r2SCAN+rVV10 run on C₁₆H₁₂CuN₈ [#15] finished: shortest C–H bond length = 1.08 angstrom, shortest C–N bond length = 1.17 angstrom, dNN(C–C) = 1.38 angstrom, shortest Cu–N bond length = 1.98 angstrom
r2SCAN run on Y₂ScCu₃Ga₄ [#115] finished: shortest Cu–Ga bond length = 2.37 angstrom, shortest Sc–Ga bond length = 2.70 angstrom, shortest Y–Cu bond length = 3.06 angstrom
r2SCAN run on Zr₃Nb₃Ru₁₀B₄ [#38] finished: shortest Ru–B bond length = 2.21 angstrom, shortest Nb–Ru bond length = 2.65 angstrom, shortest Nb–B bond length = 2.68 angstrom, shortest Zr–B bond length = 2.71 angstrom
r2SCAN run on CaIr₄Sb₁₂ [#204] finished: shortest Ir–Sb bond length = 2.65 angstrom, shortest Ca–Sb bond length = 3.49 angstrom
r2SCAN+U run on Li₄LaCu₃F₁₂ [#204] finished: shortest Cu–F bond length = 1.97 angstrom, shortest Li–F bond length = 1.97 angstrom, shortest La–F bond length = 2.57 angstrom
r2SCAN run on Ba₂Zn₄SnSi₃ [#99] finished: dNN(Si–Si) = 2.43 angstrom, shortest Zn–Si bond length = 2.60 angstrom, shortest Sn–Si bond length = 2.70 angstrom, shortest Ba–Zn bond length = 3.38 angstrom
r2SCAN+U run on LiUCl₅ [#15] finished: shortest Li–Cl bond length = 2.37 angstrom, shortest U–Cl bond length = 2.60 angstrom
r2SCAN+U run on NaFeCrF₆ [#150] finished: shortest Cr–F bond length = 1.92 angstrom, shortest Fe–F bond length = 2.06 angstrom, shortest Na–F bond length = 2.23 angstrom
r2SCAN+U run on AcNiF₆ [#12] finished: shortest Ni–F bond length = 1.78 angstrom, shortest Ac–F bond length = 2.61 angstrom
r2SCAN run on Ag₂PtF₆ [#136] finished: shortest Pt–F bond length = 1.96 angstrom, shortest Ag–F bond length = 2.36 angstrom
r2SCAN+rVV10 run on Rb₂Cd₂SbP [#187] finished: shortest Cd–P bond length = 2.68 angstrom, shortest Cd–Sb bond length = 2.68 angstrom, shortest Rb–P bond length = 3.69 angstrom
r2SCAN run on CaSb₃O(PO₄)₃ [#11] finished: shortest P–O bond length = 1.52 angstrom, shortest Sb–O bond length = 1.95 angstrom, shortest Ca–O bond length = 2.23 angstrom
r2SCAN run on Y₂Zn₆Sn₃ [#189] finished: dNN(Zn–Zn) = 2.49 angstrom, shortest Zn–Sn bond length = 2.65 angstrom, shortest Y–Sn bond length = 3.20 angstrom
r2SCAN+rVV10 run on C₄H₇ClN₂Na₂O₄S [#74] finished: shortest O–H bond length = 0.97 angstrom, shortest N–H bond length = 1.02 angstrom, shortest C–H bond length = 1.08 angstrom, shortest C–O bond length = 1.26 angstrom, shortest C–N bond length = 1.35 angstrom, shortest C–S bond length = 1.67 angstrom
r2SCAN run on Na5SrCl7 [Cmcm] finished: shortest Na–Cl bond length = 2.72 angstrom, shortest Sr–Cl bond length = 2.88 angstrom
r2SCAN run on Y3N2S [P-3m1] finished: shortest Y–N bond length = 2.40 angstrom, shortest Y–S bond length = 2.78 angstrom
r2SCAN run on Sc4Rh7Ge6 [Im-3m] finished: shortest Rh–Ge bond length = 2.53 angstrom, shortest Sc–Rh bond length = 2.87 angstrom
r2SCAN run on YbPuGe2O7 [C2] finished: shortest Ge–O bond length = 1.75 angstrom, shortest Yb–O bond length = 2.24 angstrom, shortest Pu–O bond length = 2.28 angstrom
r2SCAN run on Au₆Zn₂In [#12] finished: shortest Au–Zn bond length = 2.56 angstrom, shortest Au–In bond length = 2.88 angstrom
r2SCAN+rVV10 run on KPbLaBr₆ [#163] finished: shortest La–Br bond length = 2.95 angstrom, shortest Pb–Br bond length = 3.02 angstrom, shortest K–Br bond length = 3.25 angstrom
r2SCAN+rVV10 run on RbKZn₂Cl₆ [#15] finished: shortest Zn–Cl bond length = 2.24 angstrom, shortest Rb–Cl bond length = 3.19 angstrom, shortest K–Cl bond length = 3.22 angstrom
r2SCAN run on Ba₃ScIr₂O₉ [#164] finished: shortest Ir–O bond length = 1.97 angstrom, shortest Sc–O bond length = 2.10 angstrom, shortest Ba–O bond length = 2.86 angstrom
r2SCAN run on ScAg3Al2 [P63/mmc] finished: shortest Ag–Al bond length = 2.61 angstrom, dNN(Ag–Ag) = 2.97 angstrom, shortest Sc–Ag bond length = 2.97 angstrom
r2SCAN run on Ba₃Au₄In₄ [#71] finished: shortest Au–In bond length = 2.77 angstrom, shortest Ba–Au bond length = 3.58 angstrom
r2SCAN+rVV10 run on Rb₂CrNpS₄ [#10] finished: shortest Cr–S bond length = 2.53 angstrom, shortest Np–S bond length = 2.75 angstrom, shortest Rb–S bond length = 3.20 angstrom
r2SCAN run on Ni₃Cu₄ [#139] finished: dNN(Ni–Ni) = 2.42 angstrom, shortest Ni–Cu bond length = 2.48 angstrom, dNN(Cu–Cu) = 2.49 angstrom
r2SCAN run on NiPt₃B [#166] finished: shortest Pt–B bond length = 2.14 angstrom, dNN(Ni–Ni) = 2.75 angstrom
r2SCAN run on Ge11Si18P3 [P1] finished: shortest Si–P bond length = 2.24 angstrom, shortest Ge–P bond length = 2.33 angstrom, dNN(Si–Si) = 2.33 angstrom, shortest Ge–Si bond length = 2.37 angstrom
r2SCAN run on La5Sn3As [P63/mcm] finished: shortest La–As bond length = 2.98 angstrom, shortest La–Sn bond length = 3.37 angstrom
r2SCAN+rVV10 run on C7H5F2NO [P21/c] finished: shortest H–N bond length = 1.01 angstrom, shortest C–H bond length = 1.08 angstrom, shortest C–O bond length = 1.24 angstrom, shortest C–F bond length = 1.35 angstrom, dNN(C–C) = 1.38 angstrom
r2SCAN+rVV10 run on CsBa₂PaS₅ [#71] finished: shortest Pa–S bond length = 2.60 angstrom, shortest Ba–S bond length = 3.09 angstrom, shortest Cs–S bond length = 3.86 angstrom
r2SCAN run on Sc2AuGa3 [Pmm2] finished: dNN(Ga–Ga) = 2.49 angstrom, shortest Au–Ga bond length = 2.53 angstrom, shortest Sc–Ga bond length = 2.95 angstrom